DFT results

Crystal, Space group, Case, Theory, Result
MgNiO3, R-3, "(0001) surface, 4.5 Å film", HSE06, CBM depth below vacuum 2.29 eV
Hf7ZrFe2Ni2As4, No. 8, -, r²SCAN+rVV10, calculated bandgap 0.00 eV